| Formula | Symmetry | System | Method | Remark | Result |
|---|---|---|---|---|---|
| MoTa2Zn2 | P4/mbm | - | PBEsol | - | density of states within about 0.4 eV of the Fermi level 0.642 states/eV per atom |
| HfO8SiTi2 | Cmm2 | - | PBEsol | - | energy of formation -3.06 eV/atom |
| In5Se | Cm | (010) surface, 5.8 Å film | r2SCAN | doubtful: it includes the strain energy of another functional's geometry | surface energy 0.33 J/m2 |
| AlGaNP | P-4m2 | Pb_Al defect, sublattice concentration 1/8 | TM | - | density of states within about 0.4 eV of the Fermi level 0.070 states/eV per atom |
| Al4Ga4Se5Te3 | P3m1 | P_Te defect (site 1 of 3), sublattice concentration 1/9 | HSE06+D3(BJ) | - | calculated widest gap near the Fermi level 0.809 eV; calculated gap between filled and empty levels 0.000 eV |
| wadsleyite (Mg2SiO4) | Imma | Mn substituting for Mg (site 1 of 3), 1 in 8 | HSE06 | - | lattice constant a 5.741 Å; lattice constant b 11.47 Å; lattice constant c 8.306 Å; mean distance from the doped site to its 6 nearest neighbours 2.136 Å; change in volume per atom 1.669 % |
| WNi3 | P63/mmc | (0001) surface, 8.4 Å film | vdW-DF-cx | - | calculated band gap 0.00 eV |
| zinc-blende MgSe | F-43m | Rh_Mg defect, sublattice concentration 1/27 | optPBE-vdW | - | net spin moment of the cell 3 μB; largest spin moment on one atom 1.647 μB |
| CoNi3 | R-3m | (11-20) surface, 4.9 Å thick film | r2SCAN | - | calculated band gap 0.00 eV |
| CaCoF4 | I4_1/a | - | r2SCAN+rVV10 | - | volume 12.3 Å³/atom |
| Pd3Te8 | R-3 | neutral Te-on-Pd antisite, 33-atom cell, Pd-rich | PBEsol | - | defect formation energy 2.43 eV |
| Ni4Si4Zr3 | Immm | - | PBEsol | - | energy of formation -0.97 eV/atom |